Computed values

rhombohedral Al4C3 (space group R-3m), +1.8% shear strain between [0001] and [11-20] by r2SCAN => mean distance to the closest neighbouring atom 1.960 Å, shortest Al–X distance (X in the first shell) 1.914 Å, largest Al–ligand distance in the first coordination shell 2.161 Å
TiAl3 (space group I4/mmm), on the lattice of CrAl3 by r2SCAN => mean distance to the closest neighbouring atom 2.703 Å, mean Ti-site bond distance (CN = 12) 2.751 Å